Calculated properties

According to r2SCAN+rVV10, Rb2LaPuSe4 [P2/m] has an E above hull of 0.0 meV atom⁻¹, an atomisation energy per atom of 4.50 eV atom⁻¹, a D_calc of 5.52 g/cm^3 and a formation energy with SOC of -1.942 eV atom⁻¹.